Calculated properties

DD-r2SCANH with spin-orbit coupling gives PTeO<sub>4</sub>F in P4/n an excess of the least direct gap over the band gap by DD-r2SCANH of 0.04 eV.